Simulation summary

GGA-PBEsol run on strontium zinc silicide SrZnSi (space group #109) finished: K_0 = 57 GPa
GGA-PBEsol run on ordered Mg₀.₇₅Cd₀.₂₅Se (space group #8) finished: K_0 = 49 GPa
PET-OMat-S (machine-learned potential) run on Ti₄C₂SbTe (space group #187) finished: K_0 = 135 GPa
PET-OMAD-S (machine-learned potential) run on HfZr₂GeC₄ (space group #156) finished: K_0 = 148 GPa
GGA-PBEsol run on W₂CSi (space group #25) finished: K_0 = 261 GPa
GGA-PBEsol run on intermetallic Ti₄IrCu (space group #123) finished: K_0 = 160 GPa
optB88-vdW run on NiSbTe (space group #156) finished: K_0 = 48 GPa
SevenNet-l3i5 (machine-learned potential) run on ordered YCuSnSe₂.₅S₀.₅ (space group #1) finished: K_0 = 33 GPa